When ordered ZnSi0.5Ge0.5N2 in P2_1 is calculated with PET-MAD-S 1.6 (machine-learned potential), the ΔE_mix vs. P21/c ZnGeN2 and P21/c ZnSiN2 is 3.222 meV per atom.